Within r²SCAN with HSE06 band edges, Ti-site Nb in orthorhombic TiGeO4 in Cmmm (remark: further charges may be stable) is found to have a FWHM at 300 K of the luminescence from hole capture by a centre of charge 0 of 0.58 eV.